Crystal, System, Method, Remark, Result
bond-breaking step that turns adsorbed SiClF₂ into adsorbed SiF₂ plus chlorine adatom on Ni/Si-terminated NiSi(111), -, rev-vdW-DF2, not checked against measurements, reaction energy (each species adsorbed separately) -0.47 eV
neutral Ar atom interacting with a neutral Lu atom in vacuum, "lowest-lying state found, classical elastic scattering, repulsive part of the interaction, vs. relative kinetic energy", scalar-relativistic Hartree-Fock, not checked against measurements, momentum-transfer cross section (at 100 eV) 4.48 Å²; momentum-transfer cross section (at 300 eV) 2.62 Å²; momentum-transfer cross section (at 1000 eV) 1.36 Å²; momentum-transfer cross section (at 3000 eV) 0.706 Å²